Q: What does DD-RSH-CAM give for the point defect K_Ga in tetragonal ordered Ga0.5Al0.5Sb (P-4m2) (chemically ordered alloy)?
A: The nearest-neighbour K–Sb distance, charge state 0 is 3.10 Å, the K dopant offset from the lattice site at q = 0 is 1.11 Å, the nearest-neighbour K–Sb distance, charge state -1 is 3.11 Å, the K dopant offset from the lattice site at q = -1 is 1.23 Å, the nearest-neighbour K–Sb distance, charge state -2 is 3.09 Å and the K dopant offset from the lattice site at q = -2 is 1.22 Å.